First-principles data

Q: What does r2SCAN+rVV10 give for the band of the bend of OH bonded to Si (mixed with the motion of the slab's own bonds; Si-O stretch of OH bonded to Si; the 2nd highest in wavenumber of 3 such; one mode per cell) at the reacting site before the step O-H* + SiMe3(NEt2) → O-SiMe2(NEt2)* + CH4 on a-SiO2 surface at a coverage of 4.1 OH/nm² (1.5 nm² supercell) (remark: one small patch, and a learned potential made the glass; less sure, as it couples to atoms that were held)?
A: The share of the named motion in the band is 59 %.